First-principles data

When CH3CHCH adsorbed on the Al/Cu-terminated (001) surface of η2-CuAl, indexed with b < c < a is calculated with RPBE//rev-vdW-DF2 (remark: the same calculation in rev-vdW-DF2 missed its lab check), the energy of formation from CH4(g) and H2(g) is 3.29 eV.

We ran LAK on r²SCAN geometries on an In atom (neighbours O at 2.07, 2.08, 2.10 and 2.13 Å; nearest metal Zn at 3.12 Å; 2.37 Å from the defect) at an O vacancy with one H 2.4 Å away (charge 0; as H on metal; the missing O was bonded to 2 In and 1 Zn; the metals nearest to the vacant site are In at 1.8 Å, Zn at 1.8 Å, In at 2.4 Å, In at 3.1 Å and Zn at 3.7 Å) in amorphous indium-zinc oxide (1:2 In:Zn) (remark: a learned potential made the glass; this form is never the stable one in HSE06) and found that its site-projected s spin magnetisation (PAW sphere) is 0.001 electrons, its p component of the local spin magnetization in the PAW sphere is -0.001 electrons and its d component of the site-projected spin magnetisation (PAW sphere) is 0.002 electrons.

When the complex formed by substitutional gallium on the indium site and a vacant indium site in bixbyite indium oxide (space group Ia-3, #206) (In sites: CN = 6 to O, d_avg = 2.19 Å, and CN = 6 to O, d_avg = 2.19 Å, M = 2 μB (q = +1), 1 μB (q = 0)) is calculated with r²SCAN (remark: the same atoms are lower as another defect; such barriers missed their lab check, and real ones can be far lower), the electron capture barrier E_b (classical, CCD, initial charge state q = +1) is 0.45 eV and the nonradiative electron capture barrier in the Marcus approximation, charge state +1 before capture is 0.59 eV.

We ran r²SCAN on a Zn atom (bonded to 4 O; 3.56 Å from the defect) at an O vacancy (charge +2; the missing O was bonded to 4 Zn; nearest metals Zn at 2.0 Å, Zn at 2.2 Å, Zn at 2.6 Å, Zn at 2.9 Å and Zn at 3.3 Å) in amorphous gallium-zinc oxide (1:5 Ga:Zn) (remark: not checked against measurements; a learned potential made the glass; without the cell's charged background, about 0.2 eV higher per unit of positive charge; with the core hole its sign may differ) and found that its initial-state Zn 1s core-level shift (CLS) from the mean Zn binding energy in the defect-free film is 0.00 eV and its initial-state Zn 1s core-level shift (CLS) from the same atom's binding energy in the pristine structure is 0.43 eV.

We ran r²SCAN+rVV10 on SnS-structured monolayer SiGeSeTe with Si and Se uppermost and Ge and Te lowermost (second-lowest form kept from a search in a 2×2 cell, on the polar form's lattice, space group P1) (remark: not checked against measurements; only roughly relaxed, and may have returned to the polar or another known form) and found that its magnitude of ΔV across it is 0.22 V and its height difference h between the uppermost and lowermost atomic planes is 3.52 angstrom.

We ran ωB97M-V/C-PCM//B3LYP-D4 on the aqueous oxidation of the Ge-Sn bond of GeF3-SnH3 (a cluster model of GeSn) by HO2⁻ (3 further explicit waters, etchant at 1 mol/L, multistep oxidation) (remark: this method missed its lab check; another path, with a much lower barrier, may be taken instead; a lower path may exist; probably too high, as this functional overestimates saddles with a long O-O bond) and found that its Gibbs free energy barrier at 25 °C (largest rise from the reactants or any preceding minimum, including off-path minima) is 79.1 kJ mol⁻¹ and its log10 of the reaction rate per bond in 1/s from the Eyring equation at 25 °C with 1 M etchant is -1.1.

We ran HSE06 on r²SCAN geometries on Ni on Si's site at the Si core of the basal 90° Shockley partial in SiC (space group P63mc) (4H polytype, Burgers vector 1/3⟨1-100⟩, line along ⟨11-20⟩, glide plane (0001), core structure: glide set, with the single-period reconstruction, one defect per 12.3 Å of line) (remark: the same calculation in r2SCAN missed its lab check in Si) and found that its defect–dislocation binding energy at E_F = E_V + 0.76 eV, positive for attraction is 3.25 eV and its defect–dislocation binding energy at E_F = E_V + 2.61 eV, positive for attraction is 1.83 eV.

We ran binary-encounter-Bethe (BEB) theory on G0W0 levels//ωB97X-D3(BJ) on gaseous InMe2(OMe) (name: methoxodimethylindium) (remark: not checked against measurements) and found that its electron-impact TICS at 70 eV is 16.1 Å², its electron-impact TICS at 100 eV is 15.8 Å², its electron-impact TICS at 200 eV is 12.9 Å², its electron-impact TICS at 500 eV is 7.78 Å² and its electron-impact TICS at 1000 eV is 4.78 Å².

We ran rev-vdW-DF2 on AlI3 adsorbed on Al/Co-terminated CoAl(110) precovered with 6.6 CO per nm² (0.91 nm² cell) and found that its minimum bond length from adsorbed-species iodine to surface cobalt is 2.61 angstrom and its r_max(Al–I), adsorbate-internal bonds is 2.77 angstrom.

When the complex formed by substitutional aluminum on the hafnium site and substitutional lanthanum on the hafnium site in baddeleyite-type hafnium oxide (charge -1, spin 1/2, about C1 symmetry, nucleus: Hf with 7 O at 2.02 to 2.30 Å, 3.59 Å from the atom with the most spin) is calculated with r²SCAN on HSE06 geometries (remark: this charge is never the stable one; the isotropic part lacks core polarization), the ¹⁷⁷Hf Fermi contact hyperfine interaction is -9.50 MHz and the axial part (A∥ − A_iso)/2 of the ¹⁷⁷Hf hyperfine tensor is 0.61 MHz.

We ran r²SCAN on La on Ca's site next to O on F's site in CaF2 (space group Fm-3m) (charge 0, C3v symmetry) and found that its d(O–La) at the defect is 2.180 angstrom and its total spin moment m_spin is 0 μ_B.

We ran rev-vdW-DF2 on the Ru_5 cluster on α-cristobalite SiO2(101) (4.9 NH2/nm²) (most favorable adsorption geometry found, cluster unreacted with the surface) (remark: the same calculation in r2SCAN+rVV10 missed its lab check; may include a change of the surface itself; an atom lies within the surface; includes a change of depth between the clusters; rests on an intact structure that is metastable against reacting with the surface; the surface is metastable, as it has a lower form) and found that its detachment energy of one atom to an isolated adatom is 3.23 eV.

When the reaction Ga(C2H5)3(g) → Ga(C2H5)2* + C2H5* (dissociative adsorption) at two atoms of one trimer (bare As and bare As) on (2×2) reconstruction of clean GaAs(111)B (1.66 nm² simulation cell) is calculated with r²SCAN+rVV10 (remark: other bonds change too), the zero-point energy correction to the reaction energy from the separated reactants to the product is 0.04 eV.

When the band of the rock of CH3 bonded to C (mixed with the wag of CH2 bonded to C and Zn; the 2nd highest in wavenumber of 3 such; one mode per cell) at the reacting site before the step ZnEt* → Zn* + Et* (earlier: ZnEt2 dissociates at its bond to Et) on pristine Ir(111) slab (slab model with a cell area of 1.0 nm²) is calculated with r²SCAN+rVV10 (remark: noisy force constants), the participation of the named motion in the band is 48 %.

We ran HSE06-D3(BJ)//r²SCAN+rVV10 on the etch step (*Ge)2GeF2 + HCl(g) → (*Ge)GeClF2 + *GeH (HCl breaking the Ge-Ge back bond; once the site has reacted with 1 F2) on F-terminated Ge(100)-(2×1) (one F per dimer atom) (lateral cell size: 1.28 nm²) (remark: its k-points omit Γ, so the gap may be too wide) and found that its calculated gap between the highest occupied and lowest unoccupied levels of the thin slab before reaction, including surface states is 1.75 eV, its E_HOMO − E_vac of the slab before reaction is -7.62 eV, its slab LUMO energy vs. vacuum before the reaction step is -5.87 eV, its calculated band gap of the thin slab at the transition state, including surface states is 1.54 eV and its calculated E_g of the thin slab with adsorbed products, surface states included is 1.80 eV.

We ran optB88-vdW//rev-vdW-DF2 on H2 adsorbed on the I-precovered (7.5 nm⁻²), Al/Ni-terminated NiAl(110) surface (periodic surface cell of 0.94 square nanometres) (remark: the same calculation in rev-vdW-DF2 missed its lab check on clean surfaces) and found that its adsorption energy (negative values indicate binding) is -0.07 eV and its shift in adsorption energy vs. the clean surface (positive if weaker) is -0.02 eV.

When Sn interstitial in a-In2O3 (in charge state +4, mean value across supercells) is calculated with HSE06 on r²SCAN geometries (remark: not checked against measurements; a learned potential made the glass; a lower path may be missing), the barrier to diffuse 10 Å from its lowest-energy site is 3.47 eV.

We ran LAK on r²SCAN geometries on an O atom (bonded to 1 In and 2 Ga; 3.46 Å from the defect) at interstitial H (charge -1; as H on metal; nearest metals Ga at 1.6 Å, Ga at 2.9 Å, In at 3.4 Å, In at 3.4 Å and Ga at 3.5 Å) in amorphous indium-gallium oxide (1:5 In:Ga) (remark: such values missed their lab check; a learned potential made the glass; usually not the lowest form at this charge) and found that its ¹⁷O NMR quadrupolar coupling parameter C_Q is 5.00 MHz.

When the wet-etch reaction in which aqueous OH⁻ breaks the Ge-Ge bond of germanium modeled as a Ge(OH)F2-GeH3 cluster (plus 3 explicit H2O, etchant conc. 1 M, proceeding associatively) is calculated with ωB97M-V/SMD//B3LYP-D4 (remark: this method missed its lab check), the relative Gibbs energy of the pre-reactive complex (25 °C, separated reactants as zero) is -4.5 kJ mol⁻¹, the Gibbs activation energy ΔG‡ of TS1 measured from the separate reactants (2 H transfers with formation of the Ge-O bond, 25 °C) is 20.8 kJ mol⁻¹, the ΔG(INT1, adduct) at 25 °C relative to separated reactants is -47.3 kJ mol⁻¹, the free energy of the Ge–Ge cleavage transition state TS2 at 25 °C relative to the reactants at infinite separation is 80.4 kJ mol⁻¹, the Gibbs free energy of the second intermediate (bond cleaved, new group on the central atom) relative to the separated reactants at 25 °C is 74.1 kJ mol⁻¹ and the Gibbs free energy of TS3 (H transfer) relative to the separated reactants at 25 °C is 81.2 kJ mol⁻¹.

We ran rev-vdW-DF2 on the step SiH2I2* → SiHI2* + H* on Cp-precovered CoSi(100) (Co/Si termination, 1.9 Cp nm⁻²) (periodic surface cell of 1.56 square nanometres) (remark: this method missed its lab check on clean surfaces' barriers; it may split as it lands) and found that its E_TS − E_IS, with the adsorbed reactant as initial state is 0.40 eV.

When the band of the skeletal bend at C bonded to two C and three Ru (one mode per cell) at the reacting site after the step RuCp2 → C10H9Ru* + H* (RuCp2 dissociates at a C-H bond of a ring) on Ru(0001) + 1/4 ML O (hcp hollows, 2×2) (slab model with a cell area of 1.0 nm²) is calculated with rev-vdW-DF2 (remark: not checked against measurements; the product may have lower forms), the infrared intensity per cell for polarization perpendicular to the surface is 0.0 km/mol.

We ran HSE06-D3(BJ)//r²SCAN+rVV10 on the reaction SiH2Cl2(g) → SiHCl2* + H* (dissociative adsorption) at the two atoms of one dimer (bare Si and bare Si) on clean Si(001)-(2×1) under +1.5% biaxial strain (2.44 nm² simulation cell) (remark: r2SCAN+rVV10 missed its lab check on barriers) and found that its surface reaction barrier from the adsorbed reactant, E_act is 0.29 eV and its maximum uphill energy along the reaction pathway, from any state to any later one is 0.29 eV.

We ran ωB97X-D3(BJ) on gaseous LaCl3(CO)⁺ (doublet, cation of: carbonyltrichlorolanthanum) and found that its net Hirshfeld charge on the La atom is 1.06 e, its min. signed Hirshfeld charge on one Cl atom is -0.21 e, its highest net charge on an individual chlorine atom from Hirshfeld population analysis is -0.02 e, its net Hirshfeld charge on coordinated CO is 0.20 e, its Hirshfeld spin population ρ_spin(La) is 0.01 and its minimum Cl atomic spin population (Hirshfeld) is 0.00.

When a Zn atom (bonded to 4 O; 3.22 Å from the defect) at an O vacancy (charge 0; the missing O was bonded to 2 Ga and 1 Zn; nearest metals Ga at 1.5 Å, Zn at 1.8 Å, In at 2.5 Å, Ga at 3.0 Å and Zn at 3.2 Å) in amorphous InGaZnO_x (In/Ga/Zn molar ratio 2/3/1) is calculated with LAK on r²SCAN geometries (remark: such values missed their lab check; a learned potential made the glass), the zinc-67 quadrupolar coupling C_Q is -29.7 MHz.

We ran r²SCAN on an O atom (bonded to 1 In and 2 Ga; 3.34 Å from the defect) at an O vacancy (charge 0; the missing O was bonded to 1 In and 3 Ga; nearest metals Ga at 1.6 Å, Ga at 1.7 Å, Ga at 2.3 Å, In at 2.7 Å and Ga at 3.2 Å) in amorphous indium-gallium oxide (1:2 In:Ga) (remark: not checked against measurements; a learned potential made the glass; with the core hole its sign may differ) and found that its initial-state O 1s core-level shift (CLS) from the mean O binding energy in the defect-free film is 0.21 eV and its initial-state O 1s core-level shift (CLS) from the same atom's binding energy in the pristine structure is 0.12 eV.

We ran r²SCAN+rVV10//rev-vdW-DF2 on the dissociation of adsorbed Si3H8 into adsorbed SiH3SiH2 and SiH3 on Si-terminated Mo3Si(110) with 14.8 preadsorbed F atoms per nm² (periodic surface cell of 1.35 square nanometres) (remark: the same calculation in rev-vdW-DF2 missed its lab check on clean surfaces' barriers; the layer has a lower arrangement that the search missed; the surface itself rearranges; counts from the reactant's rearranged layer; the top may be too high, as its layer is in a higher form than the reactant's; may include a further rebuilding of the surface; the barrier may be too low, as DFT didn't follow the whole path; an earlier saddle may be higher) and found that its E_TS relative to the gas-phase reactant is 2.56 eV.

We ran HSE on the N-for-O substitution in amorphous Ga-Zn oxide with 1 Ga to every 1 Zn (Fermi level at E_c, μ referenced to ½E[N2] and ½E[O2]) (remark: a learned potential made the glass; not checked against measurements, and a related check on crystals missed; a single hole may be bound too weakly) and found that its σ(E_f) over sites, q = 0 is 0.18 eV.

When an O atom (neighbours Ga at 1.88 Å (which has 4 O), Ga at 1.93 Å (4 O), Ga at 1.94 Å (5 O); 2.36 Å from the defect) at an O vacancy (charge 0; the missing O was bonded to 3 Ga; nearest metals Ga at 1.5 Å, Ga at 1.6 Å, Ga at 2.1 Å, Ga at 3.2 Å and Ga at 3.4 Å) in Ga2O3 in the amorphous state (1 eV broadening, energies calibrated against the measured ZnO peak) is calculated with r²SCAN with a full core hole (remark: not checked against measurements; a learned potential made the glass), the O K-edge XAS peak cross-section (1st of 4 peaks) is 0.91 Mb, the O K-edge XANES peak height (absolute cross section, 2nd of 4 peaks) is 0.84 Mb, the σ_peak (O K-edge XAS, peak 3 of 4) is 0.92 Mb and the oxygen K-edge X-ray absorption cross section at peak 4 of 4 is 0.80 Mb.

When scission of surface-bound Rh(CH2CHCH2)3 into surface-bound Rh(CH2CHCH2)2 and CH2CHCH2 on Rh(111) predosed with O to 10.2 atoms/nm² (periodic surface cell of 1.57 square nanometres) is calculated with rev-vdW-DF2 (remark: this method missed its lab check on clean surfaces' barriers; an adsorbed state may be short-lived; the path may rise further; only an estimate, as no saddle converged), the E_TS − E_IS, with the adsorbed reactant as initial state is 0.24 eV.

When N on O's site in ZrSiO4 (space group I41/amd) (charge +3, spin 1, about C1 symmetry, nucleus: N with 1 O at 1.29 Å and 2 Zr at 2.54 to 2.89 Å, part of the defect and with the most spin) is calculated with HSE (remark: this charge is never the stable one; a lower, rearranged state exists), the integrated p spin density inside the atomic PAW sphere is 1.040 electrons.

When a TaBr5 adsorbate on Si-terminated TaSi2(10-12) bearing 6.5 Br atoms nm⁻² (periodic surface cell of 1.53 square nanometres) is calculated with rev-vdW-DF2 (remark: this method missed its lab check on clean surfaces), the adsorption energy (negative values indicate binding) is -0.48 eV.

When an O atom (bonded to 1 In, 1 Ga and 1 Zn; 2.84 Å from the defect) at an O vacancy (charge +2; the missing O was bonded to 2 Ga and 2 Zn; nearest metals Ga at 1.7 Å, Zn at 2.1 Å, Ga at 2.5 Å, Zn at 2.7 Å and Ga at 3.1 Å) in underdense amorphous InGaZnO4 of density 4.75 g/cm³ is calculated with LAK on r²SCAN geometries (remark: such values missed their lab check; a learned potential made the glass; includes a lasting rearrangement of the glass), the ¹⁷O NMR quadrupolar coupling parameter C_Q is 3.78 MHz.